Calculated properties

r2SCAN meta-GGA predicts that the (110) surface of B2 RuGa [Pm-3m] has a work function of 4.73 eV.

r2SCAN meta-GGA gives the (10$\bar{1}$2) surface plane of Er$_{5}$Ge$_{3}$N [P6$_{3}$/mcm, #193] a work function of 2.90 eV.

r2SCAN meta-GGA gives the (001) surface plane of GeNbSe [P4/nmm, #129] a work function of 4.63 eV.

r2SCAN meta-GGA gives the (12$\bar{3}$0) surface plane of Ag$_{3}$Au$_{3}$In [P6$_{3}$/m, #176] a work function of 4.65 eV.

r2SCAN meta-GGA predicts that the (11-20) surface of V2Ru3Ge2 [R3m] has a work function of 4.55 eV.

r2SCAN meta-GGA predicts that the (210) surface plane of inverse perovskite Nd$_{3}$InN has a work function of 2.84 eV.

r2SCAN+D4 gives the (20$\bar{1}$) surface plane of Bi$_{2}$TeSe$_{6}$ [C2/m, #12] a work function of 5.90 eV.

RPBE predicts that the (100) surface plane of NiZnGa$_{4}$ [I4/mcm, #140] (spin-paired calculation) has a work function of 4.06 eV.

r2SCAN meta-GGA predicts that the (211) surface plane of LaPt$_{2}$Zn$_{4}$ [P4$_{2}$/mnm, #136] has a work function of 3.85 eV.

r2SCAN+rVV10 predicts that the (101) surface of Hf2Ag [I4/mcm] has a work function of 3.98 eV.

r2SCAN+rVV10 gives the (210) surface plane of fcc Pb a work function of 3.83 eV. In the lab, Pb (Fm-3m) shows a work function of 3.94 eV (contact potential).

r2SCAN meta-GGA predicts that the (111) surface plane of YAgSnSb [P4/nmm, #129] has a work function of 4.11 eV.

r2SCAN meta-GGA predicts that the (001) surface plane of Nb$_{2}$NiP [P2$_{1}$/m, #11] (spin-paired calculation) has a work function of 3.05 eV.

r2SCAN meta-GGA predicts that the (102) surface plane of D0a TaNi$_{3}$ (spin-paired calculation) has a work function of 4.75 eV.

r2SCAN meta-GGA predicts that Sn<sub>2</sub>Ni<sub>2</sub>Sm (101) [P2<sub>1</sub>/m] (spin polarization neglected) has a work function of 3.54 eV.

r2SCAN meta-GGA predicts that the (001) surface of La3Ni4P4 [Immm] (no spin) has a work function of 2.16 eV.

r2SCAN meta-GGA predicts that the (100) surface plane of Zr$_{11}$Os$_{4}$ [Fm$\bar{3}$m, #225] has a work function of 4.10 eV.

r2SCAN meta-GGA gives the (101) surface of Pr2NiGa12 [P4/nbm] (no spin) a work function of 4.19 eV.

r2SCAN+rVV10 predicts that the (110) surface plane of Li$_{6}$Ba$_{2}$Mg [C2/m, #12] has a work function of 2.46 eV.

r2SCAN+rVV10 predicts that the (100) surface plane of AgTe$_{2}$ [Pa$\bar{3}$, #205] has a work function of 4.99 eV.

r2SCAN meta-GGA gives the (0001) surface plane of Zr$_{3}$Nb$_{2}$Ge$_{3}$ [P6$_{3}$/mcm, #193] a work function of 3.50 eV.

r2SCAN meta-GGA gives the (211) surface plane of Hf$_{5}$TaGe$_{4}$ [P4/m, #83] a work function of 4.03 eV.

r2SCAN meta-GGA gives the (107) surface plane of Mg$_{2}$PdCd$_{2}$ [I4/mmm, #139] a work function of 4.03 eV.

r2SCAN meta-GGA predicts that the (11$\bar{2}$0) surface plane of WC-type ZrTe has a work function of 3.65 eV.

r2SCAN meta-GGA predicts that the (211) surface plane of Tb$_{2}$PdAg [Fm$\bar{3}$m, #225] has a work function of 3.16 eV.

r2SCAN meta-GGA predicts that the (310) surface plane of ordered Hf$_{0.8}$Zr$_{0.2}$C [I4/m, #87] has a work function of 4.13 eV.

r2SCAN meta-GGA predicts that the (103) surface plane of Dy$_{5}$Zn$_{3}$ [P4/mmm, #123] has a work function of 3.42 eV.

r2SCAN meta-GGA predicts that the (021) surface plane of Fe$_{5}$Ir [Cmmm, #65] has a work function of 3.84 eV.

r2SCAN meta-GGA gives the (110) surface plane of HoIr [Pm$\bar{3}$m, #221] a work function of 3.84 eV.

r2SCAN meta-GGA gives the (100) surface of Nd11Ir4In9 [Cmmm] a work function of 2.75 eV.

r2SCAN meta-GGA gives the (21$\bar{3}$0) surface plane of HfTiAl [P6$_{3}$/mmc, #194] a work function of 4.07 eV.

r2SCAN meta-GGA gives the (131) surface plane of Ta$_{2}$Nb$_{3}$B$_{6}$ [Cmmm, #65] a work function of 4.28 eV.